Calculated properties

Cu(C4H5O6)(H2O)5+ = Cu(C4H4O6)(H2O)3 + 2 H2O + H+ (aqueous), ligand, in any protonation state: L-tartrate by r2SCAN-D4/SMD//B3LYP-D4 with no outer waters and a literature proton hydration energy (remark: the same calculation in ωB97M-V/SMD missed its lab check; the method's mean absolute error on like measurements is 4.0 log units) → negative base-10 logarithm of the acid dissociation constant at 25 °C -1.7
180° domain wall on the (100) plane of Pca2_1 HfO2, tetragonal mode not reversed, polar layers shifted ½ cell, strain ⊥ P: 0% along a, -3% along b by HSE06 on r2SCAN+rVV10 geometries (remark: not checked against measurements; no true barrier, as the top lies below an end in this method) → domain-wall migration barrier for a one-step shift of the whole wall, with O staying in its cation tetrahedron -5.0 mJ/m²
the gas-phase dissociation RuF3Cl⁻ → RuF2Cl⁻ + F by ωB97M-V//ωB97X-D3(BJ) (remark: not checked against measurements) → fragmentation energy at 0 K 4.46 eV
Al,Si-codoped t-ZrO2 (P42/nmc) with 12.5% Al and 6.25% Si on the cation sublattice and 3.12% of O sites vacant for charge compensation, fully relaxed Zr26Al4Si2O62 supercell, one special quasi-random structure by r2SCAN+rVV10 → mean atomic charge of Al from Bader analysis 2.59 e, mean atomic charge of Zr from Bader analysis 2.69 e, mean atomic charge of Si from Bader analysis 3.30 e, mean atomic charge of O from Bader analysis -1.40 e